Relaxed structures from a DFT study of SiHCl2 adsorbed on Co/Si-terminated CoSi(100) precovered with 3.4 CH2CHCH2 per nm²

They can include metastable forms and reference structures, such as a clean host or a free molecule. Learned potentials proposed many of the starting structures, and made any amorphous part.

A slab (C12Cl2Co48H21Si49), relaxed in rev-vdW-DF2 with the first 48 atoms held:
132
Lattice="12.4992 0 0 -3.1248 9.3744 0 0 0 25" pbc="T T F"
Co 0 2.219 6
Co 6.25 2.219 6
Co 3.125 5.344 6
Co 9.374 5.344 6
Co 0 8.469 6
Co 6.25 8.469 6
Si 0.983 0 6.055
Si 7.232 0 6.055
Si 4.107 3.125 6.055
Si 10.357 3.125 6.055
Si 0.983 6.25 6.055
Si 7.232 6.25 6.055
Si 4.687 0.58 6.874
Si 10.937 0.58 6.874
Co 2.468 1.562 6.929
Co 8.718 1.562 6.929
Si 1.562 3.704 6.874
Si 7.812 3.704 6.874
Co -0.657 4.687 6.929
Co 5.593 4.687 6.929
Si -1.562 6.829 6.874
Si 4.687 6.829 6.874
Co 2.468 7.812 6.929
Co 8.718 7.812 6.929
Co 4.687 2.468 8.21
Co 10.937 2.468 8.21
Co 1.562 5.593 8.21
Co 7.812 5.593 8.21
Co -1.562 8.718 8.21
Co 4.687 8.718 8.21
Si 0.58 1.562 8.264
Si 6.829 1.562 8.264
Si 3.704 4.687 8.264
Si 9.954 4.687 8.264
Si 0.58 7.812 8.264
Si 6.829 7.812 8.264
Co 5.344 0 9.139
Co 11.594 0 9.139
Si 3.125 0.983 9.084
Si 9.374 0.983 9.084
Co 2.219 3.125 9.139
Co 8.469 3.125 9.139
Si 0 4.107 9.084
Si 6.25 4.107 9.084
Co -0.906 6.25 9.139
Co 5.344 6.25 9.139
Si 3.125 7.232 9.084
Si 9.374 7.232 9.084
Co 0.014 2.235 10.419
Co 6.269 2.219 10.414
Co 9.389 5.346 10.431
Co 3.139 5.364 10.425
Co 0.028 8.48 10.412
Co 6.269 8.478 10.415
Si 0.987 0.02 10.468
Si 4.093 3.118 10.47
Si 10.367 3.114 10.503
Si 0.988 6.247 10.504
Si 7.238 6.259 10.47
Si 4.112 9.364 10.498
Si 4.707 0.526 11.302
Si 10.946 0.55 11.349
Si 1.571 3.686 11.321
Si 7.844 3.703 11.284
Co 5.602 4.679 11.279
Si -1.521 6.818 11.291
Si 4.721 6.792 11.33
Co 8.711 7.808 11.314
Co 2.454 1.543 11.375
Co 8.713 1.549 11.352
Co -0.645 4.663 11.398
Co 2.493 7.771 11.394
Co 4.658 2.394 12.532
Co -1.497 8.733 12.529
Co 10.942 2.408 12.6
Co 1.579 5.576 12.593
Co 7.9 5.612 12.643
Co 4.734 8.659 12.584
Si 6.861 1.48 12.821
Si 10.02 4.619 12.815
Si 3.703 4.68 12.834
Si 6.838 7.837 12.824
Si 0.578 1.526 12.877
Si 0.61 7.779 12.863
Si 6.199 3.854 13.257
Si 9.518 7.186 13.364
Co 2.27 3.056 13.463
Co 8.374 3.144 13.464
Co 5.481 6.039 13.508
Co -0.94 6.216 13.513
Co 2.286 9.284 13.463
Si 3.241 0.842 13.601
Si 9.375 0.974 13.621
Si 0.124 3.981 13.629
Si 3.282 7.087 13.632
Co 8.554 9.178 13.571
Si 7.599 5.403 14.822
C 5.911 0.522 15.377
C 2.092 2.347 15.433
C 2.839 3.533 15.409
C -1.265 5.372 15.417
H 6.987 0.606 15.509
C 9.545 0.599 15.5
C 2.732 1 15.456
H 3.924 3.496 15.529
C -0.51 4.082 15.455
C -0.597 6.601 15.511
C 2.982 7.372 15.52
C 2.184 8.631 15.459
C 7.558 9.011 15.45
C 12.014 0.038 15.594
H 7.303 7.967 15.633
H 2.027 0.212 15.735
H 5.364 1.424 15.652
H 11.342 3.229 15.701
H 2.377 4.466 15.733
H 10.176 5.335 15.673
H 8.433 6.293 15.701
H 0.472 6.59 15.725
H 1.057 2.4 15.758
H 1.139 8.561 15.754
H -0.281 1.075 15.865
Cl 8.141 3.542 15.878
Cl 5.724 5.808 15.915
H -1.132 7.488 15.854
H -2.875 8.684 15.939
H 8.661 0.162 15.981
H 9.819 1.523 16.03
H 2.474 6.546 16.036
H 3.96 7.536 15.993
H 3.581 0.976 16.15
H 0.311 4.137 16.187

A slab (C12Cl2Co48H21Si49), relaxed in rev-vdW-DF2 with the first 48 atoms held:
132
Lattice="12.4992 0 0 -3.1248 9.3744 0 0 0 25" pbc="T T F"
Co 0 2.219 6
Co 6.25 2.219 6
Co 3.125 5.344 6
Co 9.374 5.344 6
Co 0 8.469 6
Co 6.25 8.469 6
Si 0.983 0 6.055
Si 7.232 0 6.055
Si 4.107 3.125 6.055
Si 10.357 3.125 6.055
Si 0.983 6.25 6.055
Si 7.232 6.25 6.055
Si 4.687 0.58 6.874
Si 10.937 0.58 6.874
Co 2.468 1.562 6.929
Co 8.718 1.562 6.929
Si 1.562 3.704 6.874
Si 7.812 3.704 6.874
Co -0.657 4.687 6.929
Co 5.593 4.687 6.929
Si -1.562 6.829 6.874
Si 4.687 6.829 6.874
Co 2.468 7.812 6.929
Co 8.718 7.812 6.929
Co 4.687 2.468 8.21
Co 10.937 2.468 8.21
Co 1.562 5.593 8.21
Co 7.812 5.593 8.21
Co -1.562 8.718 8.21
Co 4.687 8.718 8.21
Si 0.58 1.562 8.264
Si 6.829 1.562 8.264
Si 3.704 4.687 8.264
Si 9.954 4.687 8.264
Si 0.58 7.812 8.264
Si 6.829 7.812 8.264
Co 5.344 0 9.139
Co 11.594 0 9.139
Si 3.125 0.983 9.084
Si 9.374 0.983 9.084
Co 2.219 3.125 9.139
Co 8.469 3.125 9.139
Si 0 4.107 9.084
Si 6.25 4.107 9.084
Co -0.906 6.25 9.139
Co 5.344 6.25 9.139
Si 3.125 7.232 9.084
Si 9.374 7.232 9.084
Co 0.013 2.231 10.418
Co 6.267 2.219 10.416
Co 9.387 5.345 10.433
Co 3.138 5.362 10.424
Co 0.028 8.479 10.413
Co 6.269 8.478 10.415
Si 0.986 0.019 10.464
Si 4.091 3.119 10.472
Si 10.368 3.114 10.502
Si 0.988 6.246 10.5
Si 7.238 6.258 10.474
Si 4.113 9.364 10.494
Si 4.709 0.53 11.3
Si 10.947 0.547 11.35
Si 1.564 3.689 11.323
Si 7.843 3.708 11.283
Co 5.601 4.678 11.28
Si -1.527 6.814 11.291
Si 4.722 6.789 11.329
Co 8.707 7.805 11.323
Co 2.45 1.546 11.375
Co 8.714 1.548 11.35
Co -0.645 4.665 11.387
Co 2.497 7.771 11.388
Co 4.652 2.396 12.537
Co -1.505 8.731 12.522
Co 10.937 2.405 12.602
Co 1.573 5.583 12.59
Co 4.73 8.655 12.579
Co 7.913 5.622 12.659
Si 6.857 1.475 12.818
Si 10.025 4.627 12.809
Si 3.695 4.675 12.837
Si 0.609 7.79 12.82
Si 6.834 7.837 12.83
Si 0.575 1.521 12.873
Si 6.205 3.85 13.255
Co 8.376 3.137 13.45
Si 9.533 7.188 13.391
Co 2.243 3.067 13.471
Co 5.484 6.032 13.516
Co -0.917 6.236 13.531
Co 2.279 9.284 13.463
Si 3.232 0.845 13.593
Si 9.362 0.973 13.616
Si 0.08 3.965 13.637
Si 3.282 7.083 13.623
Co 8.55 9.182 13.578
Si 7.552 5.434 14.832
C 5.851 0.505 15.392
C 2.724 0.969 15.445
C 2.078 2.31 15.424
C 2.8 3.511 15.428
C -0.291 5.691 15.442
H 6.923 0.61 15.543
C 9.473 0.556 15.487
C -0.473 4.211 15.484
C 3.004 7.372 15.512
C 2.156 8.596 15.453
C 7.536 9.028 15.46
C 11.961 0.15 15.589
H 3.885 3.496 15.551
H 10.97 3.93 15.604
H 0.733 6.05 15.555
C -1.336 6.614 15.553
H 2.007 0.187 15.704
H 5.285 1.397 15.661
H 1.036 2.338 15.722
H 8.328 6.33 15.742
H 7.348 7.978 15.678
H 1.106 8.478 15.725
H 12.078 1.21 15.819
H 2.317 4.425 15.777
H -1.101 7.652 15.789
H 8.59 0.049 15.893
Cl 8.179 3.583 15.853
Cl 5.662 5.761 15.928
H 10.197 6.263 15.922
H 3.989 7.591 15.946
H -2.883 8.867 15.97
H 9.67 1.466 16.072
H 2.558 6.536 16.068
H 3.558 0.931 16.155
H 0.122 3.737 16.277

A slab (C12Cl2Co48H21Si49), relaxed in rev-vdW-DF2 with the first 48 atoms held:
132
Lattice="12.4992 0 0 -3.1248 9.3744 0 0 0 25" pbc="T T F"
Co 0 2.219 6
Co 6.25 2.219 6
Co 3.125 5.344 6
Co 9.374 5.344 6
Co 0 8.469 6
Co 6.25 8.469 6
Si 0.983 0 6.055
Si 7.232 0 6.055
Si 4.107 3.125 6.055
Si 10.357 3.125 6.055
Si 0.983 6.25 6.055
Si 7.232 6.25 6.055
Si 4.687 0.58 6.874
Si 10.937 0.58 6.874
Co 2.468 1.562 6.929
Co 8.718 1.562 6.929
Si 1.562 3.704 6.874
Si 7.812 3.704 6.874
Co -0.657 4.687 6.929
Co 5.593 4.687 6.929
Si -1.562 6.829 6.874
Si 4.687 6.829 6.874
Co 2.468 7.812 6.929
Co 8.718 7.812 6.929
Co 4.687 2.468 8.21
Co 10.937 2.468 8.21
Co 1.562 5.593 8.21
Co 7.812 5.593 8.21
Co -1.562 8.718 8.21
Co 4.687 8.718 8.21
Si 0.58 1.562 8.264
Si 6.829 1.562 8.264
Si 3.704 4.687 8.264
Si 9.954 4.687 8.264
Si 0.58 7.812 8.264
Si 6.829 7.812 8.264
Co 5.344 0 9.139
Co 11.594 0 9.139
Si 3.125 0.983 9.084
Si 9.374 0.983 9.084
Co 2.219 3.125 9.139
Co 8.469 3.125 9.139
Si 0 4.107 9.084
Si 6.25 4.107 9.084
Co -0.906 6.25 9.139
Co 5.344 6.25 9.139
Si 3.125 7.232 9.084
Si 9.374 7.232 9.084
Co 0.034 2.228 10.412
Co 6.251 2.24 10.415
Co 3.152 5.358 10.422
Co 9.391 5.366 10.41
Co 0.017 8.49 10.426
Co 6.264 8.457 10.412
Si 4.107 3.123 10.518
Si 10.361 3.144 10.456
Si 7.233 6.23 10.509
Si 0.987 6.27 10.479
Si -2.132 9.366 10.5
Si 4.092 9.357 10.478
Si 4.699 0.564 11.328
Si 10.962 0.563 11.268
Co 8.702 1.541 11.257
Si 1.595 3.692 11.302
Si 7.843 3.667 11.312
Co -0.671 4.699 11.304
Si 4.712 6.777 11.32
Co 2.469 1.537 11.414
Co 5.621 4.636 11.42
Si -1.558 6.798 11.359
Co 2.465 7.788 11.391
Co 8.716 7.788 11.355
Co 10.992 2.477 12.514
Co 1.609 5.596 12.546
Co 4.703 2.446 12.607
Co 7.869 5.521 12.597
Co -1.56 8.661 12.594
Co 4.695 8.67 12.554
Si 0.592 1.503 12.819
Si 6.854 7.731 12.819
Si 6.846 1.557 12.869
Si 3.723 4.644 12.873
Si 9.976 4.678 12.874
Si 0.576 7.776 12.878
Si 9.398 0.817 13.283
Si 0.08 4.019 13.369
Co 8.388 9.344 13.432
Co 8.647 2.911 13.47
Co 2.157 3.084 13.519
Co 5.423 6.135 13.48
Co 2.273 9.308 13.471
Si 3.235 0.856 13.635
Co -0.825 6.057 13.585
Si 3.259 7.097 13.611
Si 9.377 7.217 13.639
Si 6.486 3.928 13.695
C 5.979 0.42 15.411
C 1.775 2.22 15.414
Si 9.679 2.497 15.396
C 5.925 6.733 15.41
C 2.105 8.611 15.443
H 7.064 0.383 15.532
C 2.577 0.958 15.457
C 2.404 3.468 15.534
C 5.307 5.48 15.496
C -1.812 5.972 15.492
H 7.003 6.801 15.527
C 9.547 6.925 15.532
C 2.743 7.263 15.464
H 0.7 2.142 15.605
C 6.076 4.205 15.559
C -0.476 6.352 15.607
H 1.965 0.082 15.711
Cl 10.963 0.482 15.668
H 5.521 1.353 15.741
H 10.435 4.926 15.659
H 2.041 6.473 15.747
H 5.394 7.646 15.678
H 10.931 3.203 15.835
H 3.466 3.487 15.783
H 4.254 5.428 15.77
H 1.073 8.671 15.778
H 1.835 4.339 15.858
H 0.249 5.614 15.949
H -0.247 7.388 15.852
H 5.515 3.379 16.017
H 8.674 6.493 16.035
H 9.803 7.879 16.016
H 7.035 4.307 16.087
H 3.401 1.049 16.183
H 3.595 7.241 16.156
Cl 8.65 2.3 17.234

A slab (C12Cl2Co48H21Si49), relaxed in rev-vdW-DF2 with the first 48 atoms held:
132
Lattice="12.4992 0 0 -3.1248 9.3744 0 0 0 25" pbc="T T F"
Co 0 2.219 6
Co 6.25 2.219 6
Co 3.125 5.344 6
Co 9.374 5.344 6
Co 0 8.469 6
Co 6.25 8.469 6
Si 0.983 0 6.055
Si 7.232 0 6.055
Si 4.107 3.125 6.055
Si 10.357 3.125 6.055
Si 0.983 6.25 6.055
Si 7.232 6.25 6.055
Si 4.687 0.58 6.874
Si 10.937 0.58 6.874
Co 2.468 1.562 6.929
Co 8.718 1.562 6.929
Si 1.562 3.704 6.874
Si 7.812 3.704 6.874
Co -0.657 4.687 6.929
Co 5.593 4.687 6.929
Si -1.562 6.829 6.874
Si 4.687 6.829 6.874
Co 2.468 7.812 6.929
Co 8.718 7.812 6.929
Co 4.687 2.468 8.21
Co 10.937 2.468 8.21
Co 1.562 5.593 8.21
Co 7.812 5.593 8.21
Co -1.562 8.718 8.21
Co 4.687 8.718 8.21
Si 0.58 1.562 8.264
Si 6.829 1.562 8.264
Si 3.704 4.687 8.264
Si 9.954 4.687 8.264
Si 0.58 7.812 8.264
Si 6.829 7.812 8.264
Co 5.344 0 9.139
Co 11.594 0 9.139
Si 3.125 0.983 9.084
Si 9.374 0.983 9.084
Co 2.219 3.125 9.139
Co 8.469 3.125 9.139
Si 0 4.107 9.084
Si 6.25 4.107 9.084
Co -0.906 6.25 9.139
Co 5.344 6.25 9.139
Si 3.125 7.232 9.084
Si 9.374 7.232 9.084
Co 0.031 2.227 10.414
Co 6.25 2.237 10.414
Co 3.153 5.359 10.424
Co 9.394 5.367 10.407
Co 0.017 8.489 10.425
Co 6.265 8.458 10.415
Si 4.107 3.123 10.516
Si 10.361 3.144 10.461
Si 7.235 6.231 10.505
Si 0.988 6.273 10.475
Si -2.131 9.366 10.499
Si 4.093 9.359 10.48
Si 4.693 0.57 11.329
Si 10.963 0.565 11.273
Co 8.706 1.54 11.263
Si 1.587 3.694 11.298
Si 7.841 3.661 11.308
Co -0.672 4.702 11.306
Si 4.717 6.78 11.32
Co 2.468 1.546 11.402
Co 5.621 4.636 11.412
Si -1.559 6.801 11.357
Co 2.466 7.794 11.389
Co 8.716 7.789 11.361
Co 11.001 2.485 12.527
Co 1.608 5.598 12.54
Co 4.696 2.454 12.611
Co 7.867 5.511 12.58
Co -1.564 8.665 12.598
Co 4.697 8.673 12.559
Si 0.595 1.51 12.801
Si 3.721 4.649 12.844
Si 6.856 7.73 12.821
Si 6.84 1.552 12.872
Si 9.981 4.672 12.879
Si 0.583 7.785 12.871
Si 9.409 0.818 13.293
Si 0.086 4.04 13.393
Co 8.399 9.343 13.446
Co 8.643 2.907 13.474
Co 2.156 3.105 13.547
Co 5.431 6.132 13.478
Co 2.248 9.318 13.478
Si 3.208 0.862 13.648
Co -0.83 6.094 13.563
Si 3.261 7.1 13.601
Si 9.366 7.205 13.637
Si 6.485 3.922 13.689
C 5.915 0.404 15.427
Si 9.576 2.488 15.436
C 5.922 6.718 15.419
C 2.096 8.561 15.436
C 2.618 1.096 15.491
C 2.632 2.59 15.485
C 1.47 3.379 15.524
C 5.305 5.462 15.496
C -1.738 6.002 15.497
C 9.418 6.659 15.485
C -0.569 6.761 15.504
C 2.791 7.244 15.46
H 6.999 0.412 15.555
H 1.597 0.703 15.609
C 6.086 4.194 15.555
H 6.998 6.788 15.556
H -0.672 7.843 15.588
Cl 11.023 0.536 15.665
H 3.588 3.068 15.713
H 8.626 5.931 15.697
H 5.393 7.634 15.678
H 1.058 8.565 15.747
H 5.415 1.308 15.775
H 0.52 2.891 15.772
H 1.549 4.422 15.837
H 10.815 4.965 15.828
H 4.247 5.395 15.757
H 2.143 6.42 15.779
H 0.341 6.329 15.914
H 10.74 3.239 16
H 5.546 3.364 16.026
H 7.048 4.311 16.076
H 3.66 7.274 16.127
H 9.343 7.5 16.192
H 3.265 0.679 16.276
Cl 8.498 2.112 17.215

A slab (C12Co48H20Si48), relaxed in rev-vdW-DF2 with the first 48 atoms held:
128
Lattice="12.4992 0 0 -3.1248 9.3744 0 0 0 25" pbc="T T F"
Co 0 2.219 6
Co 6.25 2.219 6
Co 3.125 5.344 6
Co 9.374 5.344 6
Co 0 8.469 6
Co 6.25 8.469 6
Si 0.983 0 6.055
Si 7.232 0 6.055
Si 4.107 3.125 6.055
Si 10.357 3.125 6.055
Si 0.983 6.25 6.055
Si 7.232 6.25 6.055
Si 4.687 0.58 6.874
Si 10.937 0.58 6.874
Co 2.468 1.562 6.929
Co 8.718 1.562 6.929
Si 1.562 3.704 6.874
Si 7.812 3.704 6.874
Co -0.657 4.687 6.929
Co 5.593 4.687 6.929
Si -1.562 6.829 6.874
Si 4.687 6.829 6.874
Co 2.468 7.812 6.929
Co 8.718 7.812 6.929
Co 4.687 2.468 8.21
Co 10.937 2.468 8.21
Co 1.562 5.593 8.21
Co 7.812 5.593 8.21
Co -1.562 8.718 8.21
Co 4.687 8.718 8.21
Si 0.58 1.562 8.264
Si 6.829 1.562 8.264
Si 3.704 4.687 8.264
Si 9.954 4.687 8.264
Si 0.58 7.812 8.264
Si 6.829 7.812 8.264
Co 5.344 0 9.139
Co 11.594 0 9.139
Si 3.125 0.983 9.084
Si 9.374 0.983 9.084
Co 2.219 3.125 9.139
Co 8.469 3.125 9.139
Si 0 4.107 9.084
Si 6.25 4.107 9.084
Co -0.906 6.25 9.139
Co 5.344 6.25 9.139
Si 3.125 7.232 9.084
Si 9.374 7.232 9.084
Co 0.018 2.241 10.424
Co 6.26 2.212 10.408
Co 3.13 5.359 10.419
Co 9.398 5.352 10.42
Co 0.029 8.489 10.419
Co 6.27 8.476 10.403
Si 0.991 0.023 10.476
Si 4.096 3.115 10.488
Si 10.362 3.119 10.504
Si 0.982 6.249 10.508
Si 7.235 6.251 10.482
Si 4.106 9.362 10.493
Si 10.946 0.547 11.348
Si 4.712 0.55 11.319
Co 8.724 1.517 11.316
Si 1.575 3.687 11.331
Si 7.818 3.694 11.274
Co 5.608 4.638 11.285
Si -1.524 6.821 11.299
Si 4.7 6.796 11.29
Co 8.713 7.817 11.307
Co 2.468 1.542 11.39
Co -0.656 4.665 11.407
Co 2.485 7.779 11.39
Co -1.508 8.729 12.543
Co 10.949 2.41 12.585
Co 4.712 2.451 12.566
Co 1.572 5.579 12.595
Co 7.872 5.616 12.585
Co 4.744 8.677 12.567
Si 6.854 1.538 12.814
Si 9.994 4.648 12.838
Si 3.715 4.679 12.841
Si 6.856 7.823 12.842
Si 0.578 1.528 12.873
Si 0.61 7.786 12.862
Co 8.444 3.098 13.339
Co 5.413 6.144 13.339
Si 6.343 4.027 13.428
Si 9.478 7.158 13.371
Co 2.271 3.058 13.479
Co -0.941 6.221 13.519
Co 2.306 9.294 13.469
Si 3.271 0.865 13.606
Si 9.387 0.954 13.6
Si 0.117 3.984 13.631
Si 3.291 7.09 13.614
Co 8.554 9.182 13.587
C 5.933 0.502 15.396
C 2.098 2.331 15.447
C 2.839 3.521 15.428
C -0.556 4.076 15.45
C -1.333 5.355 15.405
H 7.004 0.64 15.505
C 9.518 0.613 15.502
C 2.731 0.979 15.455
H 3.926 3.494 15.539
C -0.671 6.587 15.529
C 3.065 7.33 15.528
C 2.261 8.588 15.479
C 7.529 9.016 15.465
C 11.988 0.033 15.616
H 10.089 5.306 15.599
H 7.269 7.961 15.599
H 2.009 0.191 15.688
H 5.344 1.373 15.68
H 11.315 3.204 15.68
H 1.208 8.488 15.745
H 1.061 2.385 15.769
H 2.368 4.448 15.76
H 0.393 6.573 15.777
H -0.303 1.068 15.888
H -1.211 7.473 15.861
H 8.626 0.177 15.965
H 9.78 1.541 16.034
H 2.546 6.502 16.028
H 4.059 7.462 15.983
H 9.593 8.677 15.966
H 3.562 0.92 16.171
H 0.257 4.141 16.191
